transition-state theory on RPBE with r2SCAN+rVV10's prefactor predicts that Au/Cu(110) (single adatom, 1.5% biaxial compression) (remark: not checked against measurements) has a hopping rate per path in the second easiest direction at 25 °C of 1.1 s⁻¹, a hopping rate per path in the second easiest direction at 100 °C of 330 s⁻¹, a hopping rate per path in the second easiest direction at 250 °C of 220000 s⁻¹ and a hopping rate per path in the second easiest direction at 400 °C of 7.9e+06 s⁻¹.